Calculated properties

Q: What does PBEsol ΔSCF on r²SCAN+rVV10 geometries give for an N atom (bonded to 2 C and Zr, and to Al of the surface; one of 2 alike) of intact adsorbed Zr(NMe2)4 on bare (111)-oriented aluminum surface (adsorption density 0.91 nm⁻²) (remark: its lab check passed, but had no case like this)?
A: The N 1s core-level binding energy (CLBE, Fermi-level reference, aligned to one measured peak) is 398.77 eV.

Task: estimate the PBEsol ΔSCF on r²SCAN+rVV10 geometries result for an N atom (in a molecule with no bond to the surface; bonded to 2 N) of intact adsorbed benzotriazole on Ru(0001), with a full layer of H in fcc hollows (coverage 0.99 per nm²) (remark: its lab check passed, but had no case like this; a charge-transfer final state, so the main line may lie higher).
Answer: N 1s core-level binding energy (CLBE, Fermi-level reference, aligned to one measured peak) 399.65 eV

Q: What does RPBE ΔSCF on r²SCAN+rVV10 geometries give for an N atom (bonded to 5 Cu of the surface) of adsorbed atomic N on bare Cu(100) (coverage 0.99 per nm²)?
A: The N 1s core-level binding energy (CLBE, Fermi-level reference, aligned to one measured peak) is 396.47 eV.

Task: estimate the PBEsol ΔSCF on r²SCAN+rVV10 geometries result for an N atom (in a molecule with no bond to the surface; bonded to C and Mo; one of 2 alike) of intact adsorbed Mo(NtBu)2(NMe2)2 on (101) face of alpha-cristobalite SiO2 carrying 4.9 hydroxyls per square nanometre as single silanols (adsorption density 0.61 nm⁻²) (remark: its lab check passed, but had no case like this).
Answer: N 1s core-level binding energy (CLBE, from the surface's pre-adsorption vacuum level, aligned to one measured peak) 403.24 eV

Task: estimate the PBEsol ΔSCF on r²SCAN+rVV10 geometries result for an N atom (in C12H33HfN4; bonded to H, 2 C and Hf) of reacted Hf(NEtMe)4 (turned into C12H33HfN4 (with H from the slab, on O)) on amorphous HfO2 surface at a coverage of 6.7 OH per nm² (adsorption density 0.42 nm⁻²) (remark: its lab check passed, but had no case like this; one small patch, and a learned potential made the glass; other products may be lower).
Answer: N 1s core-level binding energy (CLBE, from the surface's pre-adsorption vacuum level, aligned to one measured peak) 404.01 eV

Q: What does HSE06 ΔSCF on r²SCAN+rVV10 geometries give for a surface N atom (bonded to 3 Si; 0.4 Å below the adsorbate-free surface's top heavy atom; N-Si 1.72 to 1.90 Å; one of 2 alike) beside reacted SF6 (split into F2S (on N) and 4 × F (on Si)) on clean (0001) surface of β-Si3N4 (adsorption density 0.67 nm⁻²) (remark: its lab check passed, but had no case like this; the surface is metastable, as it has a lower form; other products may be lower)?
A: The N 1s core-level binding energy (CLBE, from the surface's pre-adsorption vacuum level, aligned to one measured peak) is 402.46 eV and the N 1s binding energy shift relative to the substrate peak is -0.20 eV.

Task: estimate the PBEsol ΔSCF on r²SCAN+rVV10 geometries result for an N atom (bonded to 2 C and Ta, and to Al of the surface; one of 2 alike) of intact adsorbed Ta(NtBu)(NEt2)3 on clean (0001)-oriented α-Al2O3 surface (adsorption density 0.73 nm⁻²) (remark: its lab check passed, but had no case like this; partly dissociated, with a bond stretched by over 18%).
Answer: N 1s core-level binding energy (CLBE, from the surface's pre-adsorption vacuum level, aligned to one measured peak) 403.27 eV

Task: estimate the r²SCAN ΔSCF on r²SCAN+rVV10 geometries result for an N atom (bonded to 2 C and Ta; one of 3 alike) of intact adsorbed Ta(NMe2)5 on pristine (-111) facet of m-ZrO2 (adsorption density 0.75 nm⁻²) (remark: its lab check passed, but had no case like this; partly dissociated, with a bond stretched by over 18%).
Answer: N 1s core-level binding energy (CLBE, from the surface's pre-adsorption vacuum level, aligned to one measured peak) 403.13 eV

Task: estimate the r²SCAN ΔSCF result for an N atom (bonded to 1 Hf at 2.15 Å and 4 Ta at 2.26 to 2.32 Å; 2.7 Å from the defect's centre; 1.0 Å outside the electrode's outer plane) at interstitial H (1.8 Å into the monoclinic HfO2(001) from the electrode's outer plane) in a stack of monoclinic HfO2(001) between TaN(001) electrodes (remark: atoms' shifts narrowly missed their lab check; one small model of the interface; the stack has a lower, rebuilt form).
Answer: N 1s XPS peak position in binding energy (EF = 0, calibrated to one measured peak) 397.46 eV and ΔEB(N 1s) relative to the electrode-interior average without the defect -0.25 eV

Task: estimate the PBEsol ΔSCF on r²SCAN+rVV10 geometries result for an N atom (bonded to 2 C and Si, and to Si of the surface) of intact adsorbed SiH3(NMe2) on pristine CoSi2(111) terminated by a complete Si–Co–Si triple layer (adsorption density 0.91 nm⁻²) (remark: its lab check passed, but had no case like this; at best metastable, as a reacted form is lower).
Answer: N 1s core-level binding energy (CLBE, Fermi-level reference, aligned to one measured peak) 400.01 eV

Q: What does PBEsol ΔSCF on r²SCAN+rVV10 geometries give for an N atom (in C8H21N2Si; bonded to H, C and Si; donating an H bond to O) of reacted SiH2(NHtBu)2 (split into C8H21N2Si (on O) and H (on Mo)) on Mo(110)-(2×1) with 0.5 ML of O in threefold hollow sites (adsorption density 0.55 nm⁻²) (remark: its lab check passed, but had no case like this; other products may be lower)?
A: The N 1s core-level binding energy (CLBE, Fermi-level reference, aligned to one measured peak) is 398.64 eV.

Q: What does PBEsol ΔSCF on r²SCAN+rVV10 geometries give for an N atom (bonded to 2 C and Hf, and to Al of the surface; one of 2 alike) of intact adsorbed Hf(NMe2)4 on AlN (0001) face with adsorbed fluorine (F/top-layer Al atomic ratio = 0.75) (adsorption density 1.00 nm⁻²) (remark: its lab check passed, but had no case like this; the slab has an unscreened polarization field; partly dissociated, with a bond stretched by over 18%; the slab's own field lowers the top's lines by roughly 0.55 eV against the substrate's; a bond of the surface opens)?
A: The N 1s core-level binding energy (CLBE, from the surface's pre-adsorption vacuum level, aligned to one measured peak) is 404.74 eV and the N 1s binding energy shift relative to the substrate peak is 1.27 eV.

Q: What does r²SCAN ΔSCF on r²SCAN+rVV10 geometries give for an N atom (in C9H24N3Zr; bonded to 2 C and Zr; N-C 1.45 to 1.46 Å, N-Zr 2.07 Å) of the adsorbed product of the step O-H* + Zr(NEtMe)4 → O-Zr(NEtMe)3* + HNEtMe on amorphous Ta2O5 surface at a coverage of 4.7 OH per nm² (adsorption density 0.79 nm⁻²) (remark: its lab check passed, but had no case like this; one small patch, and a learned potential made the glass; the surface is metastable, as it has a lower form; the product may have lower forms)?
A: The N 1s core-level binding energy (CLBE, from the surface's pre-adsorption vacuum level, aligned to one measured peak) is 401.97 eV.

Q: What does PBEsol ΔSCF on r²SCAN+rVV10 geometries give for a surface N atom (bonded to 2 H and 3 Ti; donating an H bond to Cl; 0.2 Å above the adsorbate-free surface's top heavy atom) beside reacted HCl (split into Cl (with no bond to the surface) and H (on N)) on TiN(111), with a full layer of NH in the places of the next N (coverage 1.08 per nm²) (remark: its lab check passed, but had no case like this; an idealized termination; other products may be lower)?
A: The N 1s core-level binding energy (CLBE, Fermi-level reference, aligned to one measured peak) is 397.72 eV and the N 1s binding energy shift relative to the substrate peak is 0.29 eV.

Task: estimate the PBEsol ΔSCF on r²SCAN+rVV10 geometries result for an N atom (in N2; bonded to N) of reacted N2O (split into N2 (on Pt) and O (on Pt)) on bare (111)-oriented platinum surface (adsorption density 0.94 nm⁻²) (remark: other products may be lower).
Answer: N 1s core-level binding energy (CLBE, Fermi-level reference, aligned to one measured peak) 399.35 eV

Q: What does PBEsol ΔSCF on r²SCAN+rVV10 geometries give for an N atom (bonded to 2 C and Hf; one of 3 alike) of intact adsorbed Hf(NMe2)4 on Si0.5Ge0.5(100)-2×1 with 1 ML of Cl (one on every dimer atom) (adsorption density 0.82 nm⁻²) (remark: its lab check passed, but had no case like this; one random arrangement of the alloy; at best metastable, as a reacted form is lower)?
A: The N 1s core-level binding energy (CLBE, from the surface's pre-adsorption vacuum level, aligned to one measured peak) is 403.29 eV.